Simulation summary

cubic GaAs (F4̄3m, No. 216), lattice As atom given an initial recoil energy, one simulation of a primary knock-on atom with 4 bonds to gallium, 0 K cell of 144 atoms, launched with 11.9 eV roughly 3° off [111] and 68° from head-on toward a bonded neighbor, launch line passing 2.1 Å from the gallium atom 4.2 Å ahead | r2SCAN molecular dynamics | potential energy relative to the perfect crystal at 680.11 fs: 8.49 eV
rock-salt TiC, substitutional Cd impurity at the Ti site | r²SCAN (remark: not checked against measurements) | Ω_rel: 7.0 Å³ | rate of change of formation energy with (001) in-plane biaxial tensile strain: -174 meV/% | dE_f/dε (uniaxial stress ∥ [100], tensile ε > 0): -70 meV/%
Si(100)-(2×1), with one Cl on each dimer atom, etch step (*Ge)2(*SiCl)SiCl → the surface without it + SiCl2(g) (SiCl2 leaving, with its neighbour's Cl; Ge in place of two of the site's Si neighbours), 1.18 nm² cell | r2SCAN+rVV10 (remark: this method missed its lab check on barriers; for the first to leave a perfect terrace; the saddle may be that of another motion) | activation barrier: 4.73 eV | reverse activation barrier relative to an intermediate: 0.99 eV | Ea,overall (largest rise from any state to a later one, incl. desorption): 5.24 eV
the aqueous equilibrium [Cu(C2H4NO2)(H2O)4]⁺ ⇌ [Cu(C2H4NO2)(OH)(H2O)2] + H2O + H⁺, ligand, in any protonation state: glycinate | PBE0-D3(BJ)/SMD//B3LYP-D4 with no outer waters and a literature proton hydration energy (remark: the same calculation in ωB97M-V/SMD missed its lab check; the method's mean absolute error on like measurements is 4.1 log units) | −log₁₀ Ka (T = 25 °C): 7.8
gas-phase Si(SiCl₃)Cl fragmenting into Si(SiCl₃) and atomic chlorine | PBE0-D3(BJ)//ωB97X-D3(BJ) (remark: not checked against measurements) | BDE(0 K): 4.10 eV
GaF₃(011̄2) surface at its five-coordinated site, reaction Ga* + 3 F* + 2 CH3OH(g) → Ga vacancy + GaF(OCH3)2(g) + 2 HF(g) at a top Ga atom (originally bonded to 5 F), in-plane supercell area: 2.01 nm2 | rev-vdW-DF2//r2SCAN+rVV10 (remark: r2SCAN+rVV10 missed its lab check on which materials etch) | overall reaction energy per atom removed: 4.15 eV
α-cristobalite SiO2(101) with 4.9 single silanols per nm², N atom (in CH5AlN; bonded to 2 H and Al; accepting an H bond from O) of the adsorbed product of the step O-AlMe2* + NH3 → O-AlMe(NH2)* + CH4 (earlier: AlMe3 monomer binds at O-H and loses Me as CH4), coverage 0.61 per nm² | r2SCAN on r2SCAN+rVV10 geometries (remark: the product may have lower forms) | ground-state partial charge on N from Bader analysis: -1.56 e | Bader charge of N with the core hole (hole charge included): -1.34 e | Bader electron gain ΔN of the adsorbate in response to core ionization (overestimates the transferred charge): 0.15
lone nickel adatom on suspended monolayer 1H-MoSe₂ with one oxygen dopant replacing an Se atom of the upper face | RPBE on r2SCAN+rVV10 geometries (remark: the same calculation in r2SCAN+rVV10 missed its lab check) | binding energy at the most stable site, relative to the free atom (positive = bound): 2.28 eV | energy at the most stable site relative to an adatom on the pristine sheet: -0.02 eV
additional copper atom in the amorphous GeSe₂ matrix, q = +1 e, Fermi level in mid-gap, arithmetic mean over the global-minimum sites of the cells | r²SCAN (remark: not checked against measurements; a learned potential made the glass; the guest binds to a flaw of the glass in some cells; the glass settled further in some cells) | solution energy with bulk copper as the reference state: 0.10 eV | solution energy relative to an isolated Cu atom: -3.79 eV
wurtzite ZnO doped with Al (12.5% of cation sites), charge-compensated by cation vacancies (6.25% of cation sites), relaxed lattice parameters and positions (zero stress), one Zn₃₉Al₆O₄₈ SQS, no configurational averaging | DFT-LDA (remark: not checked against measurements) | open-circuit longitudinal sound velocity along the c axis: 6.34 km/s
gas-phase reaction [GaMe2I]2 → 2 GaMe2I | a collision-limit estimate on PBE0-D3(BJ) (remark: not checked against measurements) | upper-bound log10 k(p→∞) at 200 °C, with k in s⁻¹: 8.1 | upper-bound log10 k(p→∞) at 300 °C, with k in s⁻¹: 9.9 | upper-bound log10 k(p→∞) at 400 °C, with k in s⁻¹: 11.2
Ru(0001) surface with a 1/4 ML p(2×2) oxygen adlayer in hcp hollow sites, O atom (bonded to 3 Ru of the surface) of reacted N2O (split into N2 (on Ru) and O (on Ru)), at a coverage of 0.99/nm² | r2SCAN ΔSCF on r2SCAN+rVV10 geometries (remark: not checked against measurements; other products may be lower) | O 1s binding energy shift relative to O bonded to N in gas-phase N₂O (work function of the adsorbate-free surface added): -6.66 eV | O 1s BE shift, initial-state part (adsorbate-free surface WF added, reference: O bonded to N in gas-phase N₂O): -0.96 eV | O 1s core-level shift minus its initial-state part, both relative to O bonded to N in gas-phase N₂O and with the adsorbate-free surface work function added: -5.70 eV
the gas-phase dissociative ionization e⁻ + Ta(tBu)F4 → TaF4 + tBu⁺ + 2 e⁻ | PBE0-D3(BJ)//ωB97X-D3(BJ) (remark: not checked against measurements) | thermochemical reaction threshold ΔE(0 K): 9.25 eV
reaction Mo(PhMe)2(g) + 3 NH3(g) → Mo(s) + 11/2 C2H4(g) + 3 HCN(g) | rev-vdW-DF2 (remark: this method missed its lab check, putting depositions too far uphill) | reaction energy (electronic): 7.46 eV | ΔG at 200 °C with each gas at 1 bar: 3.04 eV | ΔG at 300 °C with each gas at 1 bar: 2.22 eV | ΔG at 400 °C with each gas at 1 bar: 1.42 eV
TiO₂ in non-crystalline form, one He atom, closest guest–host pair He···O at 2.17 Å, in one cell's bottleneck, bounded by a ring of 5 Ti plus 5 O and centred 1.63 Å from the nearest atom of the glass without the guest | PBE0-D3(BJ) on r2SCAN+rVV10 geometries (remark: not checked against measurements; a learned potential made the glass; bonds of the glass change) | energy barrier for permeation from the gas phase to the highest saddle point on the most favourable path through the glass: 0.92 eV | migration barrier from the lowest-energy site to the highest saddle point on the most favorable path through the glass: 0.90 eV
monoclinic InGaZnO₄ (P2/m, No. 10), substitutional N impurity at the O site, Ga and Zn ordered in rows, charge +4, C1 symmetry, local vibrational mode: the highest of 3 found about its light atoms | r²SCAN (remark: its lab check passed, but had no case like this; further local modes may be missing) | harmonic ¹⁴N → ¹⁵N isotope shift for the defect N atom: -22.6 cm-1 | harmonic isotopic shift on replacing ¹⁶O with ¹⁸O at a site 1.35 Å from the defect's N: -17.2 cm-1